the aqueous oxidation of the Si-Ge bond of Si(GeH3)3-GeH3 (a cluster model of SiGe) by H2O2 with NH3, 3 further explicit waters, etchant at 1 mol/L, its parts already together, multistep oxidation by ωB97M-V/C-PCM//B3LYP-D4 (remark: this method missed its lab check) => complexation free energy at 25 °C (reactant complex minus separated reactants) 47.7 kJ/mol, relative Gibbs energy of TS1 (Si-O formation, 25 °C, separated reactants taken as zero) 69.5 kJ/mol, ΔG_IM relative to the sum of the isolated reactants (adduct intermediate, T = 25 °C) 58.7 kJ/mol, ΔG(isolated reactants → TS2) at 25 °C (Ge-O forms while Si-Ge and O-O break in TS2) 99.7 kJ/mol, ΔG of the product complex vs. separated reactants (25 °C) -363.6 kJ/mol
ZrHfO4 [Pc, No. 7], vacant O site next to a vacant O site, O site with Hf×2, Zr×1 at ⟨d⟩ = 2.11 Å plus O site with Hf×2, Zr×2 at ⟨d⟩ = 2.19 Å, spin moment 0 μB at q = -2, 1 μB at q = -3 by HISS (remark: one charge is never the lowest (negative U); this method missed its lab check) => triple acceptor level (2-/3-) above E_v 6.08 eV, triple acceptor level (2-/3-) below E_c 0.42 eV
diamond (C), substitutional Mg next to a C self-interstitial, charge -2, C1 but nearly Cs symmetry, local vibrational mode: the 2nd highest of 2 found about its light atoms, mostly of atoms other than the defect's C by DFT (r2SCAN) (remark: the defect has a further local mode, which wasn't calculated) => modal kinetic energy fraction (one C at 1.51 Å from the defect C) 0.30, largest single-atom fractional contribution to the kinetic energy of the mode among 4 nearby carbon atoms 0.17, modal KE fraction (nearby C, 2nd highest value of 4) 0.17, squared amplitude of the normalized mass-weighted eigenvector on a nearby C atom (3rd largest value among 4 such atoms) 0.15, fraction of the mode's kinetic energy on a nearby C atom (4th largest contribution among 4 such atoms) 0.12
IrSi [Pnma, No. 62], Au impurity, chemical-potential range limited by precipitation of the pure elements or by vacancies forming spontaneously, without other compounds as competing phases by optB86b-vdW on r2SCAN geometries (remark: not checked against measurements) => equilibrium E_a for interstitial diffusion from the ground-state site, Ir-rich 3.00 eV, equilibrium E_a for interstitial diffusion from the ground-state site, Si-rich 4.30 eV